Calculated properties

BiO6SbSr2 (#148) by SCAN+rVV10 → average volume per atom 14.7 Å³/atom
GaInS3 (#36) by rVV10 → average volume per atom 23.1 Å³/atom
Au3GeSr2 (#166) by DFT (PBEsol) → average volume per atom 21.9 Å³/atom
CuNiRu2 (#99) by DFT (PBEsol) → average volume per atom 12.2 Å³/atom